With harmonic transition-state theory on RPBE//rev-vdW-DF2, we obtain for HI decomposition (HI* → H* + I*) over F-modified Ru(0001) with 11.8 F adatoms per nm² (supercell area of 1.02 nm²) (remark: any barrier to entering the layer is left out) a log10 of the reaction probability per collision from the gas (300 °C, if the layer doesn't block it) of -11.5.
With harmonic transition-state theory on rev-vdW-DF2, we obtain for Mo((CH₃)₃CN)2Cl₂* → Mo(CH₃C(CH₂)(CH₃)N)((CH₃)₃CN)Cl₂* + H* on Mo(110) with 6.8 Cl nm⁻² preadsorbed (supercell area of 1.75 nm²) (remark: this method missed its lab check on clean surfaces' barriers; may be too fast, as any rise to the separated fragments isn't counted) a log10 of the reaction probability per collision from the gas (300 °C, if the layer doesn't block it) of -0.1.
With harmonic transition-state theory on optB88-vdW//rev-vdW-DF2, we obtain for the elementary step SiH₄(ad) → SiH₃(ad) + H(ad) on acac-modified Ir(211) (ligand density 1.6 nm⁻²) (1.82 nm² cell, acac: acetylacetonate) (remark: the same calculation in rev-vdW-DF2 missed its lab check on clean surfaces' barriers; the layer has a lower arrangement that the search missed; counts from the reactant's rearranged layer; the search may have missed a lower arrangement of the layer; the saddle is mainly another motion than the bond's breaking; further bonds break past the saddle) a log10 of the reaction probability per collision from the gas (300 °C, if the layer doesn't block it) of -4.4.
Calculations on SiH₃N(CH₃)₂(ads) → N(CH₃)₂(ads) + SiH₃(ads) on Si-terminated MoSi₂(112) (tetragonal phase) precovered with 6.5×10¹⁴ Br atoms/cm² (supercell area of 1.24 nm²) with harmonic transition-state theory on rev-vdW-DF2 (remark: this method missed its lab check on clean surfaces' barriers; the layer has a lower arrangement that the search missed; the barrier may be too high, as the path starts above the reactants' lowest state; the surface itself rearranges; may be too fast, as any rise to the separated fragments isn't counted) yield a log10 of the reaction probability per collision from the gas (300 °C, if the layer doesn't block it) of -18.5.
With harmonic transition-state theory on rev-vdW-DF2, we obtain for O₃* dissociation to O₂* + O* on Cl/Rh(111) with 4.0 Cl atoms/nm² (supercell area of 1.01 nm²) (remark: this method missed its lab check on clean surfaces' barriers; a stray imaginary mode, so a lower structure may lie near; any barrier to entering the layer is left out; no saddle was found on the path) a log10 of the reaction probability per collision from the gas (300 °C, if the layer doesn't block it) of 0.0.
Calculations on the elementary step Si₂Cl₆* → 2 SiCl₃* on a NbSi₂(10-12) slab with Si termination and 6.5 CH₃/nm² precoverage (supercell area of 1.53 nm²) with harmonic transition-state theory on r²SCAN+rVV10//rev-vdW-DF2 (remark: the same calculation in rev-vdW-DF2 missed its lab check on clean surfaces' barriers; the surface itself rearranges; the layer rearranges into a higher form than its reference, and a lower one may exist; may include a further rebuilding of the surface; any barrier to entering the layer is left out; may be too fast, as any rise to the separated fragments isn't counted; further bonds break past the saddle) yield a log10 of the reaction probability per collision from the gas (300 °C, if the layer doesn't block it) of -19.4.
With harmonic transition-state theory on rev-vdW-DF2, we obtain for the reaction Si3H8* → SiH3SiH2SiH2* + H* on Si-terminated PtSi(011) (axes b < a < c) precovered with 3.8 CH3 per nm² (supercell area of 1.58 nm²) (remark: this method missed its lab check on clean surfaces' barriers; any barrier to entering the layer is left out) a log10 of the reaction probability per collision from the gas (300 °C, if the layer doesn't block it) of -3.7.
Calculations on the reaction Ti(N(CH3)2)2Cl2* → Ti(N(CH3)2)2Cl* + Cl* on Si-terminated C54-TiSi2(111) precovered with 7.3 CH3 per nm² (1.36 nm² cell) with harmonic transition-state theory on RPBE//rev-vdW-DF2 (remark: the layer has a lower arrangement that the search missed; the surface itself rearranges; counts from the reactant's rearranged layer; the top may be too high, as its layer is in a higher form than the reactant's; may include a further rebuilding of the surface; may be too fast, as any rise to the separated fragments isn't counted) yield a log10 of the reaction probability per collision from the gas (300 °C, if the layer doesn't block it) of -32.6.